{"formula": "wurtzite CoO", "sg": "P6_3mc, no. 186", "xc": "PBEsol+DMFT at 600 K, paramagnetic", "largest instantaneous local moment along one axis by DMFT [μB]": 2.88, "paramagnet's largest lasting local moment along one axis by DMFT [μB]": 2.86, "gap of the paramagnet by DMFT [eV]": 2.62}